When CaPbTe2 (#166) is calculated with r2SCAN meta-GGA, the energy of the lowest opposite-spin conduction state above the conduction band minimum is 0.00 eV, the splitting between the lowest and next conduction bands at the conduction band minimum is 0.31 eV, the smallest energy separation to the next band among states near the valence band maximum is 0.57 eV, the smallest principal effective mass of holes is 0.28 m₀, the hole effective mass in the heaviest direction is 0.42 m₀ and the splitting between the spin-up and spin-down valence band maxima is 0.00 eV.